According to PBEsol, CaTlSbCl$_6$ in P312 has a mean electron mass of 1.19 m_e.

At the r2SCAN level, Au substituting for Fe in Fe2Al3Si in Fd-3m (1 in 8) (remark: doubtful: the cells may be in different spin or electronic states, so their differences needn't come from the stated change) shows a density of states within about 0.4 eV of the Fermi level of 0.413 states/eV per atom and a net spin moment of the cell of 3.98 μB.

At the PBEsol level, $\mathrm{Au_{Pd}}^{0}$ (next to 2 Au and 6 Sn) in Pd$_2$AuAgSn$_4$ in P2/m (32-atom host supercell, chemical potentials taken from the elemental phases) shows a defect formation energy of 0.76 eV.

According to r2SCAN+D3(BJ), $\mathrm{Se_{Cu}}$ in dicalcium cuprate in Immm (sublattice concentration 1/5) has a density of states within about 0.4 eV of the Fermi level of 0.111 states/eV per atom.

According to LDA, the (100) surface of CsCo2P2 in I4/mmm (5.5 Å film) has a calculated band gap of 0.00 eV.

At the PBEsol+SOC level, BaPdNiO$_4$ in Imma shows a calculated gap between filled and empty levels of 0.046 eV.

According to rVV10, a 2D sheet of As$_2$S$_2$Se in P2$_1$/c (1 monolayer) has an ionization energy of 5.73 eV.

According to LDA, Cu$_2$InSn in Pmc2$_1$ has a density of states within about 0.4 eV of the Fermi level of 0.333 states/eV per atom.

According to r2SCAN, $\mathrm{Vac_{Au}}^{0}$ in Ba$_2$Pd$_4$AuSn$_3$ in P$\bar{4}$m2 (40-atom host supercell, chemical potentials taken from the elemental phases) has a defect formation energy of 1.05 eV.

At the LDA level, a (11$\bar{2}$0) slab of Sc$_4$InAl in P$\bar{6}$m2 (film 9.8 angstroms in thickness) shows a work function of 3.91 eV.

At the r2SCAN+D3(BJ) level, a neutral S vacancy (site 3 of 3) in TiSn3S6Se2 in P-3m1 (36-atom cell) shows a mean outward shift of the defect site's first shell of neighbours of 0.389 Å and a largest shift of a host atom of 0.409 Å.

At the r2SCAN+rVV10 level, Bi substituting for Ti (11-fold site) in Ti in P6/mmm (1 in 36) shows a density of states within about 0.4 eV of the Fermi level of 1.058 states/eV per atom.

At the r2SCAN+D3(BJ)-ATM level, V$_5$Mo$_4$ in I4/mmm shows an energy of formation of -0.10 eV/atom.

At the HSE06 level, a (010) slab of B$_4$NP$_2$As in Cm (film 7.6 angstroms in thickness) shows a calculated band gap of 1.76 eV.

According to r2SCAN+rVV10, Co$_6$Ge$_2$Si in P$\bar{6}$2m has a volume of 11.2 Å³/atom.

At the PBEsol level, a (11$\bar{2}$0) slab of NiRhF$_6$ in P312 (film 9.5 angstroms in thickness) shows a work function of 7.86 eV.

At the r2SCAN level, TaMo2ReSe8 in Pmm2 (remark: doubtful: it includes the strain energy of another functional's geometry) shows an energy of formation of -0.65 eV/atom.

At the HSE06 level, a (010)-oriented slab of SrCaGa$_2$ (thickness ≈ 8 Å, indices referred to the ordered cell, Ba substituted for the outermost Ca) shows a calculated band gap of 0.00 eV.

According to r2SCAN, $\mathrm{N_{i}}^{0}$ in Y$_3$PdZn$_2$ in P4/mmm (24 atoms per supercell) has a largest shift of a host atom of 0.249 Å.

According to r2SCAN+SOC, $\mathrm{Vac_{Sn}}^{0}$ (4-fold site) in La$_2$Ir$_4$Sn$_3$Ge in P$\bar{4}$m2 (30 atoms per supercell) has a density of states within about 0.4 eV of the Fermi level of 0.505 states/eV per atom.

At the PBEsol level, O substituting for C (site 1 of 3) in Ti3MoC3N in R3m (1 in 12) shows a density of states within about 0.4 eV of the Fermi level of 0.331 states/eV per atom.

According to PBEsol, $\mathrm{Cd_{In}}$ (site 1 of 2) in CsInBr$_3$ in I4/mmm (sublattice concentration 1/6) has a calculated gap between filled and empty levels of 0.000 eV.

According to BEEF-vdW, CoAl3 in P63/mmc has a bulk modulus of 127 GPa.

At the EAM (force field) level, Ta$_2$Mo in P4/nmm shows a shear modulus (Hill average) of 80.61 GPa, a Young's modulus (Hill average) of 214.6 GPa, an elastic constant C11 of 286.9 GPa, an elastic constant C12 of 169.1 GPa, an elastic constant C13 of 169.8 GPa and an elastic constant C33 of 317.9 GPa.

According to PBEsol, a (001) slab of KGaH$_2$ in Cmcm (film 13.5 angstroms in thickness) has a calculated band gap of 0.26 eV.

According to PBEsol, $\mathrm{Zn_{Mg}}$ (site 1 of 3) in Ca$_6$Mg$_5$Al in C2/m (sublattice concentration 1/10) has a substitution energy of -0.14 eV.

At the HSE06 level, a (110) slab of Fe$_5$Co$_4$Ni in P4/m (film 8.8 angstroms in thickness) shows a net moment of 2.47 μB/atom.

At the r2SCAN level, a (100)-oriented slab of IrCu (~11 Å slab cut parallel to {111} of the cubic parent structure, with Al occupying the outermost Cu sites) shows a work function of 5.06 eV.

At the PBEsol level, a (110) slab of V$_4$Cr$_5$ in I4/mmm (film 12.2 angstroms in thickness) shows a surface energy of 3.14 J/m2.

At the PBEsol level, $\mathrm{Vac_{N}}^{0}$ (next to 2 Y and 4 Zr) in YZr$_3$N$_4$ in Cmmm (32 atoms per supercell) shows a density of states within about 0.4 eV of the Fermi level of 0.300 states/eV per atom.

According to r2SCAN+SOC, a (010) slab of TaNb$_2$W$_2$Mo in Amm2 (film 4.5 angstroms in thickness) has a surface energy of 2.87 J/m2.

At the r2SCAN+SOC level, a (110) slab of Zr$_2$NbAu in P4/mmm (film 9.7 angstroms in thickness) shows a surface energy of 1.75 J/m2.